{"formula": "gas-phase dissociative electron attachment e⁻ + Hf(NMe2)2(OH)2 → Hf(NMe2)(OH)2 + NMe2⁻", "xc": "PBE0-D3(BJ)//ωB97X-D3(BJ)", "remark": "not checked against measurements", "thermochemical threshold at 0 K [eV]": 3.40}
{"formula": "gas-phase ion-pair formation e⁻ + GeCpMe3 → GeCpMe2⁺ + CH3⁻ + e⁻", "xc": "B2GP-PLYP-D3(BJ)//ωB97X-D3(BJ)", "remark": "not checked against measurements", "thermochemical threshold at 0 K [eV]": 9.10}